DFT results

With r²SCAN+SOC, we obtain for the (100) surface plane of Ba2 S6 Th1 (space group P42/nmc, #137) (10.9-Å-thick slab) an ionization energy of 4.5 eV.